DFT results

| crystal | space group | case | functional | remark | result |
|---|---|---|---|---|---|
| adsorbed O2 on Ir(111) | - | - | r2SCAN+rVV10//rev-vdW-DF2 | the same calculation in rev-vdW-DF2 missed its lab check | surface binding energy of the adsorbate, E_b (negative if bound) -1.55 eV; formation energy referenced to gas-phase H2O and H2 3.42 eV |
| hydroxylated monoclinic HfO2(-111) slab carrying 2.3 bridging and 2.3 terminal OH groups per square nanometer | - | band of the skeletal bend at C bonded to C and three F (mixed with the skeletal bend at Hf bonded to seven O; skeletal bend at C bonded to C and two O; the 4th highest in wavenumber of 4 such; one mode per cell) at the reacting site after the step OH* + CF3COOH → O2CCF3* + H2O, 1.3 nm² supercell | rev-vdW-DF2 | such values missed their lab check in r2SCAN+rVV10; the product may have lower forms | harmonic vibrational frequency 318 cm⁻¹ |
| bare α-Al2O3(0001) | - | surface O atom (bonded to 2 Al, and to C of the adsorbate; 0.1 Å above the adsorbate-free surface's top heavy atom) beside intact adsorbed hexafluorobutadiene, coverage 0.73 per nm² | PBEsol ΔSCF on r2SCAN+rVV10 geometries | its lab check passed, but had no case like this | binding energy E_b of the oxygen 1s level with respect to the vacuum level of the surface without adsorbates (calibrated to one measured line) 537.94 eV; ΔE_B(O 1s) relative to the substrate line 2.48 eV |
| Mo3Si | Pm-3n | randomly placed Mo atoms on Si sites, 12.0 per 100 lattice sites, or 48% of the Si sites, atoms at rest, averaged over directions | PBEsol + Kubo-Greenwood | not checked against measurements | residual (zero-temperature) resistivity 71.3 μΩ cm; specific residual resistivity of the defects ρ_0/c 6.0 μΩ cm per % of sites |
| Al(CH3)BrCl adsorbed on Al-terminated Al3Ta(110) | - | - | rev-vdW-DF2 | this method missed its lab check on binding energies | G_ads (harmonic), 10 Pa, 200 °C -0.70 eV; G_ads (harmonic), 10 Pa, 300 °C -0.43 eV; G_ads (harmonic), 10 Pa, 400 °C -0.16 eV |
| Ru(0001), with a full layer of H in fcc hollows | - | (cyclopentadienyl)tris(dimethylamido)hafnium adsorbed, 1.01 nm² cell, gas at 10 Pa | transition-state theory on optB88-vdW//r2SCAN+rVV10 | not checked against measurements; a lower, reacted state exists; another reaction may be faster | log₁₀ of the equilibrium fractional surface coverage of the undissociated molecule at 250 °C, reactions excluded -5.2 |
| a-In–Ga–Zn–O with cation ratio In:Ga:Zn = 1:3:2 | - | In atom (neighbours O at 2.06, 2.07, 2.11 and 2.20 Å; nearest metal Zn at 3.11 Å; 2.26 Å from the defect) at an O vacancy (charge +1; the missing O was bonded to 2 In and 1 Ga; nearest metals In at 1.6 Å, In at 2.3 Å, Ga at 2.8 Å, Zn at 3.3 Å and Ga at 3.4 Å) | r²SCAN | not checked against measurements; a learned potential made the glass; this method's Ga and In couplings were 30 to 70% too small in two measured radicals; the isotropic part lacks core polarization; this form is never the stable one in HSE06 | isotropic part of the ¹¹⁵In hyperfine tensor 422 MHz; principal hyperfine parameter A_ii of ¹¹⁵In (smallest in magnitude) 389 MHz; ¹¹⁵In HFCC (intermediate-magnitude principal component) 392 MHz; ¹¹⁵In A-tensor principal value (largest by absolute value) 486 MHz |
| stepped Cu(100) with a close-packed step and a single Cu adatom | - | - | GGA-PBEsol | the same calculation in r2SCAN+rVV10 missed its lab check on metal adatoms | E_ad at the lower side of the step edge (isolated-atom reference, negative = stable) -3.801 eV |
| BAs | F-43m, No. 216 | (110) antiphase boundary, translated parallel to the fault from the ideal position, 2×10²⁰ valence-band holes per cm³ | HSE06 on r2SCAN geometries | not checked against measurements; the cell has little or no gap | fault energy per unit area 329 mJ/m² |
| MeOH adsorbed on bare MgO(100) | - | coverage 0.71 per nm², intact | r2SCAN+rVV10 | - | min. d(O–Mg), adsorbate O to surface Mg 2.18 Å; shortest H···O hydrogen-bond distance in O-H···O, adsorbate as donor 1.72 Å; largest change in oxygen-hydrogen bond length on adsorption 0.038 Å; largest change in carbon-oxygen bond length on adsorption 0.002 Å; largest change in carbon-hydrogen bond length on adsorption -0.002 Å |
| TiN(111) with a complete NH monolayer at the would-be N positions | - | Hf atom (in Cl3Hf; bonded to 3 Cl, and to 3 N of the surface) of the adsorbed product of the step N-H* + HfCl4 → N-HfCl3* + HCl, coverage 1.08 × 10¹⁴ cm⁻² | PBEsol ΔSCF on r2SCAN+rVV10 geometries | not checked against measurements; an idealized termination; the product may have lower forms; less sure for a transition metal in a compound | Hf 4f7/2 chemical shift from hafnium bonded to 4 Cl in the free HfCl4 molecule, vacuum-referenced by adding the adsorbate-free surface's work function -5.53 eV |
| GeSi3 | P-4m2 | Hf on Ge's site, an ordered alloy, with the pure elements as reservoirs | r2SCAN with HSE06 band edges | not checked against measurements | formation energy for E_F in the middle of the band gap 2.37 eV; ground-state defect charge for E_F − E_V = E_g/2 0.00 e |
| amorphous SiO2 with 4.1 OH per nm² | - | reaction O-H* + HfCp2Cl2 → O-Hf(C5H5)2Cl* + HCl (HfCp2Cl2 = dichlorobis(cyclopentadienyl)hafnium) at a full inhibitor layer of acetic acid (bound by AcOH + OH* → C2H3O2* + H2O; 3.4 per nm²), 1.45 nm² cell, gas at 10 Pa | transition-state theory on r2SCAN+rVV10 | not checked against measurements; a spectator ligand has slipped on or left its metal; an unconfirmed saddle; one patch of a glass that a learned potential made; the slab has a lower form; with estimated vibrations | log10 of the forward prefactor in s⁻¹ at 250 °C, with the adsorbed state as the initial state 10.6; log10 of the rate constant from the adsorbed state in s⁻¹ at 250 °C -15.0 |
| isolated system of one neutral germanium atom and one neutral arsenic atom | - | collision: head-on, energy: CM frame, electronic state: lowest found | scalar-relativistic ωB97M-V | not checked against measurements | closest-approach distance at 1000 eV 0.588 Å; closest-approach distance at 3000 eV 0.4095 Å |
| Al/Co-terminated CoAl(110) with adsorbed CH2NCCH | - | - | RPBE//rev-vdW-DF2 | the same calculation in rev-vdW-DF2 missed its lab check on binding energies | G_ads (harmonic), 10 Pa, 200 °C -0.78 eV; G_ads (harmonic), 10 Pa, 300 °C -0.48 eV; G_ads (harmonic), 10 Pa, 400 °C -0.18 eV |
| a free-standing (111) film of 6 cation layers cut from polar orthorhombic (Pca21) ZrO2 | - | polar axis c, 1×2 cell, with 2 × (OH⁻ added on the positive face and H⁺ added on the negative face) per 92 Å² cell | PBEsol on r2SCAN+rVV10 geometries | not checked against measurements | surface energy γ (mean of both faces, relative to the crystal and free H2O at 0 K) 0.93 J/m²; ΔE vs. bulk m-phase (P21/c) and free H2O at 0 K 273.5 meV per cation; bulk energy of the parent phase with respect to monoclinic P21/c bulk 52.3 meV per cation; H2O uptake energy of the bare film, normalised to the number of charge pairs placed on its faces (negative if favourable) -2.226 eV |
| Nb3Ni2Si | Fd-3m, No. 227 | r²SCAN geometry | LAK | - | average carrier speed at the Fermi level 1.52 ×10⁵ m/s |
| aqueous-phase [Ta(O2)2(OH)(H2O)3] | - | distorted dodecahedral, singlet, ligand bound by 4 O; ligand, in any protonation state: peroxide | ωB97M-V/SMD//B3LYP-D4 with no outer waters | - | HOMO energy -8.988 eV; ε_LUMO (orbital may be diffuse) 0.676 eV; implicit solvation energy -256.4 kJ mol⁻¹; molecular dipole moment 17.34 D |
| splitting of Mo(C2H5)Cl3* into co-products MoCl3* and C2H5* on the (110) face of molybdenum | - | - | harmonic transition-state theory on r2SCAN+rVV10//rev-vdW-DF2 | the same calculation in rev-vdW-DF2 missed its lab check on barriers; only an estimate, as no saddle converged | common logarithm of the rate constant of the back reaction in s⁻¹ per site, at 300 °C and unit coverages 13.0 |
| Y3Ir | Pnma | r2SCAN structure, axes c < a < b | GGA-PBEsol | - | Sharvin conductance per unit area through the (111) plane 0.227 ×10¹⁵ S/m² |
| reaction cyclo[CH(SiI)CHCHCHCH]* → cyclo[CH(Si)CHCHCHCH]* + I* on Si-terminated TiSi(210) (axes b < c < a) | - | - | r2SCAN+rVV10//rev-vdW-DF2 | not checked against measurements | surface reaction energy ΔE, each adsorbate in its own cell 0.24 eV |
| CH3C(CH2)CH3 on Al-terminated Al3Ti(110) | - | - | optB88-vdW//rev-vdW-DF2 | the same calculation in rev-vdW-DF2 missed its lab check | surface binding energy of the adsorbate, E_b (negative if bound) -0.58 eV; formation energy referenced to gas-phase CH4 and H2 2.69 eV |
| CHCHCHCHCH_ads → CHCHCCHCH_ads + H_ads on aluminum-terminated theta-phase CuAl2(001) | - | - | optB88-vdW//rev-vdW-DF2 | not checked against measurements | surface reaction energy ΔE, each adsorbate in its own cell 0.05 eV |
| diamond cubic Si | - | complex formed by substitutional Au and substitutional C (AuSi–CSi), charge 0, spin 1/2, about Cs symmetry, nucleus: Si with 4 Si at 2.35 to 2.38 Å, 7.63 Å from the atom with the most spin, mean of 2 alike | r2SCAN on HSE06 geometries | - | Voronoi atomic spin population ρ 0.017 electrons |
| appearance of F⁺ from gaseous HfHF under electron impact (co-products: HfH + 2 e⁻) | - | - | ωB97M-V//ωB97X-D3(BJ) | not checked against measurements; spin-contaminated | thermodynamic threshold energy at 0 K 24.18 eV |
| monoclinic (P21/c) ZrO2 with La on 3.12% and Y on 3.12% of cation sites and compensating vacancies on 1.56% of O sites | - | fully relaxed, single Zr30LaYO63 SQS | LDA | - | orientationally averaged static dielectric constant, clamped cell 19.7; lowest principal static dielectric constant at constant strain 16.5; intermediate principal value of the clamped static dielectric tensor 20.7; largest principal low-frequency dielectric constant, clamped (fixed strain) 22.0 |
| gaseous Si(vinyl)4 | - | - | PBE0-D3(BJ) | - | molecular dipole moment 0.25 D; HOMO level -7.65 eV; calculated HOMO/LUMO gap, ΔE_H-L 6.91 eV; ZPE 449.7 kJ mol⁻¹; entropy at 298 K and standard pressure 450 J/(mol K); harmonic frequency of the strongest IR band 745 cm⁻¹ |
| hydroxylated β-Ga2O3(010) surface (5.8 terminal OH nm⁻², 5.8 bridging OH nm⁻²) | - | reaction O-H* + InMe2(dmp) → O-InMe(dmp)* + CH4 (first ligand exchange; dmp = 3-dimethylaminopropyl), surface cell area 1.37 nm² | rev-vdW-DF2//r2SCAN+rVV10 | r2SCAN+rVV10 missed its lab check on barriers; a higher saddle may lie on the way; a lower path may exist | activation barrier relative to the adsorbed state 0.59 eV; TS energy vs. separated reactants -0.11 eV; ΔE‡_overall, largest rise from any state to a subsequent one, desorption step included 0.59 eV |
| gas-phase reaction S(O)H2⁻ (weakly bound complex) → S(O)H⁻ + H | - | - | ωB97M-V//ωB97X-D3(BJ) | not checked against measurements | energy of dissociation at 0 K 1.96 eV |
| amorphous In-Ga-Zn oxide (In:Ga:Zn = 2:1:2) | - | O atom (bonded to 2 In, 1 Ga and 1 Zn; 2.99 Å from the defect) at an O vacancy holding one H (charge +1; as H on metal; the missing O was bonded to 3 In and 1 Ga; nearest metals Ga at 1.8 Å, In at 2.4 Å, In at 2.5 Å, In at 2.5 Å and Ga at 3.6 Å) | r²SCAN | such values missed their lab check; a learned potential made the glass | nuclear quadrupole coupling constant C_Q of ¹⁷O -3.41 MHz; quadrupolar asymmetry 0.62 |
| zinc-blende InP | - | Si at an interstitial site (Si_i), +2 charge state, excluding phonon scattering by free carriers | HSE06 (partly with r2SCAN force constants) + T-matrix and Boltzmann transport | the same calculation in r2SCAN missed its lab check on dopants that give free carriers; the defect's scattering is probably a little low | critical defect concentration for a 10% drop in κ_L at 300 K 3.3e+18 cm⁻³; critical defect concentration for a 50% drop in κ_L at 300 K 5.3e+19 cm⁻³ |
| beta-Si3N4 | - | Fe at an interstitial site (Fe_i), overall spin moment 3 μB when the defect charge is +1, 2 μB when it is 0 | HISS | - | mass-weighted displacement ΔQ between charge states +1 and 0 0.70 amu^½ Å; largest atomic displacement between the +1 and 0 charge states 0.04 Å |